DFT results

Q: What does DFT (PBEsol) give for the band of the C-C stretch of CH3 bonded to C (mixed with the wag of CH2 bonded to C and Si; one mode per cell) at the reacting site after the step N-H* + Si(nPr)Cl3 → N-Si(nPr)Cl2* + HCl on β-Si3N4(0001) with 6.0 NH2 and 6.0 NH per nm² (1.5 nm² cell) (remark: such values missed their lab check in r2SCAN+rVV10; the product may have lower forms)?
A: The harmonic wavenumber is 1031 cm-1.

Task: estimate the DFT (PBEsol) result for the band of the O-H stretch of OH bonded to three Al (7 modes per cell) on chlorinated α-Al2O3(0001), with 5.1 terminal Cl and 5.1 bridging OH per nm² (1.4 nm² per periodic cell) (remark: such values missed their lab check in r2SCAN+rVV10).
Answer: harmonic wavenumber (intensity-weighted mean) 3478 cm-1

Q: What does r2SCAN meta-GGA give for a C-for-Si substitution neighboring a Ge-for-Si substitution in alpha-quartz SiO2 [P3221, trigonal] (charge 0, C1 symmetry, local vibrational mode: the highest of 5, in a phonon gap) (remark: its lab check passed, but had no case like this)?
A: The harmonic wavenumber is 1029 cm-1.

Q: What does RPBE at r²SCAN's lattice give for substitutional B neighboring F at an interstitial site in Si (charge 0, C1 but nearly Cs symmetry, local vibrational mode: the 3rd highest of 4)?
A: The harmonic wavenumber (64-site cell, one k-point) is 614 cm-1.